With HSE06 hybrid DFT, we obtain for K2Ti2Sn2O7 (P-3m1) a computed band gap of 3.21 eV. With HSE06 hybrid DFT, we obtain for Bi2MgVO6 (P21/c) a computed band gap of 2.52 eV.